{"formula": "solid CuCl₂", "sg": "C2/m", "case": "etch reaction CuCl2(s) + 2 Hdmae(g) → Cu(dmae)2(g) + 2 HCl(g) (dmae = 2-dimethylaminoethoxide)", "xc": "r2SCAN+rVV10", "overall reaction energy, normalised to the number of atoms removed [eV]": 1.89}
{"formula": "3-atom aluminum cluster supported on hydroxylated α-Al₂O₃(0001) bearing 15.3 bridging OH per square nanometre", "case": "no reaction with the surface", "xc": "r2SCAN+rVV10", "remark": "this method missed its lab check; may include a change of the surface itself; rests on an intact structure that is metastable against reacting with the surface", "energy of the heaped or upright form less the flat-lying form [eV]": -1.13}
{"formula": "fcc Cu/CsCl-type NiAl interface with (111)/(110) orientation", "case": "written bottom/top, 20:9 surface unit cells matched, mismatch strain up to 2%, each crystal twisted by 14° from the previous one (close-packed rows)", "xc": "DFT (r2SCAN)", "remark": "an idealized interface", "net sheet charge density of the lower Cu (Bader partitioning) [e/nm²]": -3.3, "Bader-partitioned net charge per unit area of the upper NiAl [e/nm²]": 3.3}
{"formula": "Sc-substituted polar orthorhombic Hf₀.₅Zr₀.₅O₂ with Sc on 12.5% of cation sites and 3.12% of the O sites vacant to compensate it", "case": "Hf₁₄Zr₁₄Sc₄O₆₂ SQS (one configuration), (111) film, in-plane strain -2% biaxial, single domain, long axis labelled 1, polarization axis labelled 3 with its sense taken from the fluorite parent", "xc": "r2SCAN+rVV10", "remark": "not checked against measurements; the polar phase is strongly distorted", "piezoelectric tensor element e31 [C/m²]": 1.59, "piezoelectric tensor element e32 [C/m²]": -1.84, "piezoelectric tensor element e15 [C/m²]": 0.38, "piezoelectric tensor element e24 [C/m²]": 1.19}
{"formula": "the reaction H2O* → OH* + H* on Mo/N-terminated β-Mo2N(001)", "xc": "r2SCAN+rVV10//rev-vdW-DF2", "remark": "not checked against measurements", "surface reaction energy ΔE, each adsorbate in its own cell [eV]": -0.67}
{"formula": "non-polar orthorhombic (Pbcn) HfO₂ with Ta on 12.5% of the cation sites and charge-compensating vacancies on 3.12% of the cation sites", "case": "σ = 0, single SQS configuration, Hf₂₇Ta₄O₆₄", "xc": "DFT (r2SCAN)", "remark": "not checked against measurements", "shortest lattice parameter of the pseudocubic cell [Å]": 4.877, "intermediate pseudocubic lattice parameter [Å]": 5.214, "longest edge of the pseudocubic cell [Å]": 5.743}
{"formula": "Mo", "sg": "No. 229", "case": "tensile loading in the [110] direction, uniaxial stress state", "xc": "DFT (r2SCAN)", "remark": "past the first instability in r2SCAN", "strain energy at 22.5% tensile strain [meV/atom]": 517.6, "strain energy at 25% tensile strain [meV/atom]": 611.1, "strain energy at 27.5% tensile strain [meV/atom]": 706.4, "strain energy at 30% tensile strain [meV/atom]": 802.7, "strain energy at 32.5% tensile strain [meV/atom]": 898.8, "strain energy at 35% tensile strain [meV/atom]": 994.0}
{"formula": "rupture of the Si–N linkage of SiF₃–N(SiH₃)₂ (a molecular model of silicon nitride) on reaction with the F⁻ ion in water", "case": "3 additional explicit water molecules, 1 M etchant, associative mechanism", "xc": "LC-ωPBE-D3(BJ)/SMD//B3LYP-D4", "remark": "this method missed its lab check; no saddle was found, so a constrained structure stands in for it; in ωB97M-V/SMD it lies below a neighboring minimum, so is no barrier from that side", "G(TS1) − G(separated reactants) for Si–F formation at 25 °C [kJ/mol]": 35.2}
{"formula": "β-Si3N4", "sg": "P63/m", "case": "C on Si's site, neutral, averaged over directions", "xc": "r2SCAN + T-matrix and Boltzmann transport", "remark": "this method missed its lab check; this method makes the pure crystal's conductivity far too high; a defect's relative effect may be much too large", "defect density threshold for 10% suppression of κ_ph at T = 300 K [cm^-3]": 3.3e+19, "defect density threshold for 50% suppression of κ_ph at T = 300 K [cm^-3]": 5.4e+20}
{"formula": "Ti-substituted ZrO₂ (monoclinic, P21/c) with a Ti cation fraction of 12.5%", "case": "film constrained in plane to the (001) net of the polar phase, biaxially strained by 0%, own lowest-energy orientation, alloy modeled by one Zr₂₈Ti₄O₆₄ SQS", "xc": "r2SCAN+rVV10", "mean Bader charge on Ti atoms [e]": 2.35, "mean Bader charge on Zr atoms [e]": 2.68, "mean Bader charge on O atoms [e]": -1.32}
{"formula": "3-hexyne adsorbed on bare Cu(111)", "case": "non-dissociative adsorption, θ = 0.67 nm⁻²", "xc": "r2SCAN+rVV10", "shortest bond length between an C atom of the adsorbate and an Cu atom of the surface [Å]": 2.06, "largest change in C-C bond length on adsorption [Å]": 0.166}
{"formula": "adsorbed H₂Se on the hydroxylated (1̄11) surface of monoclinic ZrO₂, with 4.5 bridging OH groups per nm²", "case": "non-dissociative adsorption, θ = 0.75 nm⁻²", "xc": "r2SCAN+rVV10", "remark": "at best metastable, as a reacted form is lower in r2SCAN+rVV10", "sum of the net atomic Bader charges over the adsorbate [e]": 0.03, "vacuum level shift upon adsorption [eV]": -0.04}